DFT results

| crystal | case | method | integrated spin density summed over all C sites [electrons] | integrated spin density summed over all H sites [electrons] | integrated spin density summed over all Mg sites [electrons] |
|---|---|---|---|---|---|
| cubic diamond (C) | substitutional Mg impurity adjacent to H at an interstitial site, charge +1, spin 1, about C3v symmetry | r2SCAN on HSE06 geometries | 1.87 | 0.04 | 0.10 |